Simulation summary

compound, space group, functional, modulus of rigidity [GPa], modulus of elasticity in tension [GPa]
Ru5OsAl7, I4mm, r2SCAN, 118, 300